When tellurium replacing selenium in CdHgSSe [P3m1] (1 out of 9) is calculated with PBE+rVV10L, the theoretical HOMO-LUMO gap is 0.000 eV.
We ran PBEsol on bismuth replacing selenium (next to 4 Cd) in ZnCd2Se2Te [P3m1] (dopant: Bi, 12.5%) (remark: doubtful: the moment doesn't fit the electron count, so bands are partly filled on this k-mesh) and found that its theoretical HOMO-LUMO gap is 0.000 eV.
We ran HSE06 on phosphorus replacing selenium in a sheet of Sn2PtS4Se2 (1 out of 6) and found that its theoretical HOMO-LUMO gap is 1.108 eV, its net spin magnetization integrated over the cell is 1 Bohr magnetons and its maximum local spin moment is 0.280 Bohr magnetons.
We ran HSE06 on a neutral selenium-on-tin antisite in a sheet of ZrSnSe4 (cell size N_atoms = 36) (remark: doubtful: the step to a band edge, which was taken from another method's bands, may not hold here) and found that its theoretical HOMO-LUMO gap is 0.284 eV.
When a neutral aluminum-on-boron antisite (site 3 of 4) in B4AlNSb4 [Cm] (cell size N_atoms = 30) is calculated with revTPSS, the theoretical HOMO-LUMO gap is 0.000 eV.
We ran PBEsol0 on Ga substituting for Sn in Sn2TiGeSe8 [P-4] (1 in 4) (remark: doubtful: the moment doesn't fit the electron count, so bands are partly filled on this k-mesh) and found that its theoretical HOMO-LUMO gap is 0.000 eV, its net spin magnetization integrated over the cell is 0.746 Bohr magnetons and its maximum local spin moment is 0.130 Bohr magnetons.
When tin replacing arsenic in In2GaAsSb2 [Pmn21] (1 out of 4) is calculated with PBEsol+D3(BJ), the theoretical HOMO-LUMO gap is 0.000 eV.
We ran r2SCAN on nitrogen replacing selenium in CdHg2SeTe2 [P3m1] (1 out of 4) and found that its theoretical HOMO-LUMO gap is 0.000 eV.